Computed values

When BaSrCuO3 in Pmmn, No. 59 is calculated with hybrid DFT (HSE06) (remark: doubtful), the max. atomic spin moment m_s is 0.686 Bohr magnetons.

We ran DFT (PBEsol) on the (010) surface of Na2MnCl4 in Pbam (11.7 Å film) and found that its max. atomic spin moment m_s is 4.269 Bohr magnetons.